Simulation summary

## BH3 adsorbate on Rh(211) precovered with acetylacetonate (acac) at an areal density of 1.7 nm⁻², 1.78 nm² cell, acac: acetylacetonate
RPBE//rev-vdW-DF2 results
remark: the same calculation in rev-vdW-DF2 missed its lab check on clean surfaces
adsorbate binding energy (negative = attractive): -2.07 eV

## MoO2F2 adsorbed on Mo(110) with an Si precoverage of 10.7 nm⁻², 1.12 nm² cell
rev-vdW-DF2 results
remark: this method missed its lab check on clean surfaces; the surface itself rearranges; an adsorbed state may be short-lived
adsorbate binding energy (negative = attractive): -2.18 eV